Computed values

| Crystal | Symmetry | Method | Calculated band gap [eV] |
|---|---|---|---|
| Bi₂(SeO₃)₂(SeO₄) | C2/c | r2SCANh | 4.94 |
| Ba₃Ta₂O₈ | R3̄m | r2SCANh | 6.03 |